crystal & symmetry & case & functional & remark & result \\
\hline
HfNiGa & P-62m & - & r2SCAN meta-GGA & - & volume 15.1 Å³ per atom \\
Mg4Ag4Bi3Sb & I4mm & - & DFT (PBEsol) & - & energy of formation -0.16 eV per atom \\
tetra-auricupride (AuCu) & - & - & DFT (PBEsol) & - & density of states within about 0.4 eV of the Fermi level 0.303 states/eV per atom \\
MgYScPd3 & I4/mmm & - & DFT-LDA & - & energy of formation -0.82 eV per atom \\
Heusler ZrAu2In & - & substitutional Pt impurity at the Au site, 1 in 16 & PET-OMAD-S (machine-learned potential) & - & substitution energy -0.72 eV \\
AgSbSe & Pnma & (010)-oriented surface, 4.3 Å film & MS-B86bl & - & ionization potential 4.91 eV \\
Mo3B2 & P4/mbm & substitutional Li impurity at the Mo site (12-fold site), 1 in 18 & SG4 & doubtful & substitution energy 0.06 eV \\
Ti5Pd & P4/mmm & - & PET-OMat-S (machine-learned potential) & - & volume 16.8 Å³ per atom \\
P & Amm2 & neutral vacancy (site 4 of 4), 24-atom cell & HSE12 & - & calculated gap between filled and empty levels 0.826 eV; net spin moment of the cell 1 μB; largest spin moment on one atom 0.336 μB \\
ordered Sn0.5Ge0.1875Si0.3125 & Pm & substitutional Pb impurity at the Sn site (site 7 of 8), 1 in 16 & DFT (PBEsol) & - & substitution energy 0.55 eV \\
α-Nb2C & Pnma & (010)-oriented surface, 7.7 Å film & r2SCAN+SOC & - & density of states within about 0.2 eV of the Fermi level 0.630 states/eV per atom \\
ordered GaP0.125As0.875 & I-42m & - & DFT (PBEsol) & - & calculated widest gap near the Fermi level 0.574 eV; calculated gap between filled and empty levels 0.574 eV \\